Computed values

| Crystal | Symmetry | Case | Functional | Remark | Result |
|---|---|---|---|---|---|
| TiV3O8 | Cm | -3.6% biaxial strain in the (001) plane | r2SCAN | - | density of states within about 0.4 eV of the Fermi energy 0.249 states/eV per atom; spin polarization ratio near the Fermi energy 99.73 %; maximum site-projected spin moment 1.235 μ_B; strain-induced change in total energy 32.47 meV/atom; avg. in-plane stress (+ = tension) -11.73 GPa |
| Li2GeWSe6 | R3 | - | PBEsol | - | volume 21.8 Å^3/atom |
| CuFe5Se6 | P-3m1 | - | PBEsol | - | net spin moment 0.40 Bohr magnetons per atom |
| ordered In0.5Ga0.25Al0.25N | Pm | ε_[001] = +1%, uniaxial | GFN1-xTB (tight binding) | - | volume 15.0 Å^3/atom |
| MoP2 | Cmc21 | +4.5% [100]/[010] shear strain | r2SCAN | - | average nearest-neighbour interatomic distance 2.252 Å; shortest Mo–X distance (X in the first shell) 2.449 Å; longest Mo bond length in the first coordination shell 2.523 Å |
| AlB5N6 | Amm2 | - | GFN1-xTB (tight binding) | doubtful: it relaxed to a cell whose proportions differ from the given one's by over 8% | calculated VBM–CBM gap 0.99 eV |
| TaZnB4 | Pmmm | - | PBE | without LO-TO splitting | highest-frequency Γ mode without LO–TO splitting 881 cm⁻¹ |
| PbCaTiSnO6 | F-43m | - | PBEsol | - | calculated minimum direct energy gap 3.120 eV |
| RuNi | P4/mmm | +3% axial strain along [100] at fixed cross-section | PBEsol | without LO-TO splitting | highest-frequency Γ mode without LO–TO splitting 224 cm⁻¹ |
| CoNiCu2 | P3m1 | (0001) biaxial strain, ε∥ = -2.4%, ε⊥ = 0 | LDA | - | density of states within about 0.2 eV of the Fermi energy 0.675 states/eV per atom; spin polarization ratio near the Fermi energy -32.65 %; maximum site-projected spin moment 1.515 μ_B |
| ordered K0.5Na0.5HTe | Pm | ε_[010] = +1.2%, uniaxial | PBE | - | lattice constant a 4.647 Å; lattice constant b 5.485 Å; unit cell dimension c 7.002 Å; theoretical density 3.021 g/cm3; average nearest-neighbour interatomic distance 2.166 Å; shortest Na–X distance (X in the first shell) 3.226 Å |
| TiTaRuCo | F-43m | at 2 GPa | PBE | - | volume 14.6 Å^3/atom |
| Ag2PdBr4 | P4/mmm | on the lattice of K2PdBr4 | PBEsol | - | frequency of the lowest Γ-point optical mode (negative values denote imaginary frequencies) -86.76 cm⁻¹ |
| 3R-MoSSe | - | ε_[11-20] = +3%, uniaxial | PBE+D3(BJ) | - | frequency of the lowest Γ-point optical mode (negative values denote imaginary frequencies) 203.3 cm⁻¹ |
| Cr2SeO4F2 | C2/c | - | r2SCAN | - | maximum site-projected spin moment 3.700 μ_B |
| Li2NF | P-6m2 | at 15 GPa | PBEsol | - | volume strain εV -15.39 % |
| BaCaTi2O6 | I4mm | - | PBE | doubtful | me* 0.77 mₑ |
| alpha-SnCN2H5I3 | Amm2 | ε_[010] = +3%, uniaxial | mBJ | - | me* 0.25 mₑ |
| ZnSn3O4 | P4mm | - | PBE+D3(BJ) | - | theoretical density 5.863 g/cm3; average nearest-neighbour interatomic distance 2.101 Å; lattice constant a 5.432 Å; unit cell dimension c 4.661 Å; average distance from the Zn site to its 4 nearest neighbors 2.021 Å |
| ordered CdSe0.5Te0.5 | R3m | -2% (0001) biaxial strain | PBE | - | frequency of the lowest Γ-point optical mode (negative values denote imaginary frequencies) 30.46 cm⁻¹ |
| YSc2N3 | P-3m1 | - | PBE | without LO-TO splitting | highest-frequency Γ mode without LO–TO splitting 605 cm⁻¹ |
| Y2CaS4 | Fd-3m | - | PET-OMAD-S+D3(BJ) (machine-learned potential) | - | C44 30.64 GPa |
| GeBi2S2Te2 | - | two-dimensional crystal | RPBE | doubtful | EA 5.01 eV |
| MgCdZnO3 | P3m1 | - | PBEsol | - | calculated minimum direct energy gap 0.495 eV |